DFT results

| Compound | Space group | System | Method | Remark | Result |
|---|---|---|---|---|---|
| tetragonal La1 Pd6 Zr1(001) surface | P4/mmm | - | r²SCAN | - | γ_surf 1.4 J/m^2 |
| rhombohedral Os1 P1 Sc1 | R3 | - | r²SCAN | - | average volume per atom 15 Å^3/atom |
| tetragonal Hg2 Si1 Te4 | I4̄ | Sb replacing Te (SbTe) | the study of a defect (r2SCAN+rVV10, against HSE06's band edges) | - | mid-gap defect formation energy in the most favourable chemical-potential limit 0.69 eV |
| triclinic Bi12 Mn1 O28 Ta3 | P1 | - | r²SCAN | the magnetic order is undecided | net magnetic moment μ 0.0 μ_B/atom |
| orthorhombic Pd5 Y2 Zn5 | Pmmm | - | r²SCAN | - | net magnetic moment μ 0.0 μ_B/atom |
| monoclinic O9 Sc2 Ti3 | C2/m | - | G0W0 with the Bethe-Salpeter equation (from r2SCAN) | - | energy of the lowest-lying direct excitonic state at the G₀W₀+BSE level 2.88 eV; theoretical exciton binding energy Eb accounted for in the optical band gap 0.43 eV |
| hexagonal In1 Mg1 Sc1 | P6̄2m | - | r²SCAN | - | bulk modulus B 62 GPa |
| Cs3Sr2F7 | I4/mmm | - | r²SCAN | - | high-frequency dielectric constant ε∞ 2.16; frequency of the softest optical mode at the Brillouin-zone center 28 cm-1; maximum phonon frequency ω_max at Γ (with NAC) 411 cm-1 |
| rhombohedral Fe2 Zn5 | R3̄m | - | r²SCAN | - | mean surface energy of the equilibrium morphology 0.53 J/m^2; largest {hkl} Wulff area fraction 61 %; flatness of the Wulff polyhedron 3.086; crystal elongation from the Wulff construction 1; particle sphericity from the Wulff construction 0.72; formation energy at a particle size of 5 nm 0.140 eV/atom |
| rhombohedral Al3 Cu1 Sc2 | R3̄m | - | GGA-PBEsol | - | average volume per atom 17 Å^3/atom |
| CaSn2F6 | P-1 | - | r2SCAN+rVV10 | - | mass per unit volume 4.52 g/cm3; energy above the convex hull of competing phases -8 meV/atom; cohesive energy of the solid 4.67 eV/atom |
| monoclinic Bi3 Ga1 O36 Ta12 | Cm | no spin | r2SCANh | - | mass per unit volume 8.34 g/cm3 |
| cubic As12 K1 Rh4 | Im3̄ | - | r2SCAN+rVV10 | - | net magnetic moment μ 0.0 μ_B/atom |
| L21 PrAu₂In | - | neutral vacancy on the Au sublattice (VAu), Au-rich | r²SCAN | - | defect formation energy 0.8 eV |
| La2Si3O9 | P63/m | (10-10) surface | band alignment (HSE06, as a correction to r2SCAN) | - | HSE06 CBO vs. GaN 1.81 eV; HSE06 valence band offset (hole barrier) from GaN 1.25 eV; limiting energy barrier from GaN at the lowest-energy facet with the HSE06 hybrid functional 1.25 eV |
| Fe2Co3Ge | P-3m1 | - | the RPA on formation and cohesion (on r2SCAN's orbitals) | - | E_coh (RPA) 4.30 eV/atom |